First-principles data

formula  case  theory  shortest bond distance around La at the energetically preferred domain-wall site [Å]  net Bader charge of La at its preferred position at the wall [e]  shortest La bond length in the preferred domain [Å]  Bader partial charge of the lanthanum atom in its preferred domain [e]
La in place of Hf paired with a vacancy of O at the 180° domain wall on (110) in polar orthorhombic (Pca21) HfO2  with the tetragonal pattern reversed and the polar layers in register, charge +1, defect at (0, 0, 0) and (0.25, -0.25, 0.25) of the non-polar parent's cell, 3-fold O site, one defect per 73 Å² of wall  r²SCAN+rVV10  2.19  2.12  2.18  2.11